compound; space group; theory; net magnetic moment [μB/atom]
nickel phosphorus triselenide (NiPSe₃); C2/m; r2SCAN+rVV10; 0.0
Fe₂OCl₂; Fddd; r2SCAN+U; 0.0